First-principles data

According to DFT-r2SCAN, Sc6PtSb2 (P-62m) has a shear modulus of 44.3 GPa, a modulus of elasticity in tension of 113 GPa, a Poisson ratio of 0.27, a mass density of 5.79 g/cm^3, a bulk modulus of 82.0 GPa and an A$_U$ of 0.25.

According to DFT-HSE06, AgPb(BF4)F2 (P1) has a calculated lowest direct bandgap of 5.30 eV, a calculated fundamental gap including spin–orbit effects of 4.65 eV and a calculated SOC-corrected minimum direct gap of 4.78 eV.

At the DFT-r2SCAN level, kosnarite (KZP) shows an E$_f$ of -2.97 eV per atom.

At the DFT-r2SCAN level, cubic Y$_4$IrAg (F-43m, No. 216) (remark: metallic, and in good metals electrons carry most of the heat) shows a bulk/shear modulus ratio of 2.60, a longitudinal sound velocity of 3.72 km/s, a transverse elastic wave velocity v$_t$ of 1.87 km/s, an average speed of sound of 2.10 km/s, a θ$_{Debye}$ of 212 K and a minimum lattice thermal conductivity of 0.48 W/(m·K).